Calculated properties

At the DFT (r2SCAN) level, yttrium iron cobalt boride (YFeCo3B) (P6/mmm) shows a vibrational Helmholtz energy A_vib at 50 K of 44 meV per atom, a vibrational Helmholtz energy A_vib at 100 K of 42 meV per atom, a vibrational Helmholtz energy A_vib at 200 K of 29 meV per atom, a vibrational Helmholtz energy A_vib at 298 K of 6 meV per atom, a vibrational Helmholtz energy A_vib at 600 K of -106 meV per atom and a vibrational Helmholtz energy A_vib at 1000 K of -311 meV per atom. At the hybrid DFT (HSE06) level, magnesium palladium oxide (MgPd3O6) (Cmmm) shows an optical permittivity ε_opt of 9.06, a n of 3.01, a n_max − n_min of 0.447, a reflectance R (hν < Eg) of 0.251 and a high-frequency polarizability α∞ of 19.1 Å³ per formula unit. At the r2SCAN+rVV10 level, Ba3InS4Cl (I4/mcm) shows a square root of the per-axis mean-square displacement (MSD) of Ba at 298 K of 0.115 Å, a square root of the per-axis mean-square displacement (MSD) of In at 298 K of 0.096 Å, a square root of the per-axis mean-square displacement (MSD) of S at 298 K of 0.121 Å and a square root of the per-axis mean-square displacement (MSD) of Cl at 298 K of 0.160 Å. According to DFT (r2SCAN), Bi3TiSbO9 (P21) (remark: without LO-TO splitting) has a maximum zone-center phonon frequency (no LO-TO splitting) of 838 cm⁻¹.